Calculated properties

Formula; Case; Functional; Bond length from Ta to the ligand's carboxyl O [Å]; Shortest bond length from Ta to hydroxide [Å]; Longest bond length from Ta to hydroxide [Å]; Bond length from Ta to water [Å]
uncharged aqueous species [Ta(C7H5O2)(OH)4(H2O)]; "distorted octahedral, singlet, ligand bound by 1 carboxyl O; ligand, in any protonation state: benzoate"; B3LYP-D4/C-PCM with no outer waters; 2.096; 1.921; 1.949; 2.273